First-principles data

We ran PBEsol on a two-dimensional structure of Nb1 S2 Se2 Ta1 (ε = +2% along the shortest lattice translation, zero transverse strain) and found that its mean nearest-neighbour (NN) spacing is 2.501 Å, its out-of-plane distance between the outermost atoms is 3.367 Å, its min. Ta–1NN distance is 2.451 Å and its distance from Ta to its farthest first-shell neighbor is 2.590 Å.